Computed values

melt-quenched amorphous InGaZnO₄ (quench rate 3 K/ps), O atom (bonded to 2 In, 1 Ga and 1 Zn; 3.94 Å from the defect) at an O vacancy holding one H (charge +1; as H on metal; the missing O was bonded to 2 Ga and 1 Zn; nearest metals Ga at 1.8 Å, Ga at 2.0 Å, Zn at 2.7 Å, Zn at 2.9 Å and Zn at 3.2 Å) / r2SCAN (remark: not checked against measurements; a learned potential made the glass; without the cell's charged background, about 0.2 eV higher per unit of positive charge; with the core hole its sign may differ) / initial-state chemical shift of the O 1s binding energy from its mean in the defect-free film 0.07 eV / change in the atom's initial-state O 1s binding energy on introducing the defect -0.29 eV
α-quartz silicon dioxide, osmium-for-silicon substitution, total spin moment of 3 μB in the -1 charge state and 2 μB in the -2 charge state, with a metastable structure in the -1 charge state / r2SCAN (remark: such barriers missed their lab check, and real ones can be far lower) / classical electron capture barrier at charge -1 from the configuration coordinate diagram 0.13 eV / Marcus barrier height for electron trapping at the defect with charge -1 0.05 eV / Marcus activation energy for hole capture by the defect in charge state -2 2.49 eV